{"formula": "SnHfS4", "sg": "P-3m1, #164", "xc": "HSE06", "calculated widest gap near the Fermi level [eV]": 1.735, "calculated gap between filled and empty levels [eV]": 1.735}
{"formula": "In2SeS", "sg": "P3m1", "xc": "HSE06", "calculated smallest direct gap [eV]": 1.326}
{"formula": "zinc-blende Sn0.5Si0.5", "xc": "MACE-MPA-0 (machine-learned potential)", "volume [Å³ per atom]": 27.3}
{"formula": "AlB2-type vanadium diboride", "sg": "P6/mmm, #191", "case": "(11-20) face, 6.0-Å-thick slab", "xc": "GGA-PBEsol", "remark": "doubtful: it includes the strain energy of another functional's geometry", "surface energy [J/m²]": 3.54}